Simulation summary

* Zr4CoPd (P4/mcc), (101) surface, 8.2 Å film: HSE12 mean density of states in a window of roughly ±0.2 eV centred on E_F 0.562 states/eV per atom
* MoVTaC2 (11-20) (No. 160), slab thickness = 6.0 Å: GGA-PBEsol mean density of states in a window of roughly ±0.2 eV centred on E_F 0.766 states/eV per atom